crystal  space group  functional  mean electron effective mass [m_e]
RbPdHCl6  P-1  r2SCAN+rVV10  1.90
silver aluminate  R3m, #160  r²SCAN  0.39
MnHgTl2Br6  P-1, #2  r2SCAN+U+rVV10  0.71
InMoO4F  C2/m  r²SCAN  3.30
CsMo4O28P7  P-1, #2  r2SCAN+U  46.00
Rb3MnIn3Br8  R-3m  r2SCAN+U+rVV10  0.64
InNd3S6  Pnnm, #58  r²SCAN  0.56
AlCuAt4  I-4, #82  r2SCAN+rVV10  0.22